| formula | case | method | remark | mole fraction (at the temperature where the vapor pressure is 1 Torr) |
|---|---|---|---|---|
| gaseous In3(C2H6Sb)3(Me)6 in the saturated vapor over solid In3(C2H6Sb)3(Me)6 (C2H6Sb has SMILES [CH3][Sb-][CH3]) | molecular crystal, space group P21/c, 4 formula units per primitive cell | rev-vdW-DF2 | this method missed its lab check on differences between like compounds; melting and decomposition are ignored; this method overstates metal-organics' vapor pressures, on average over tenfold; a very soft mode may overstate the entropy and pressure; this functional's sublimation energies depend on the pseudopotentials | 1 |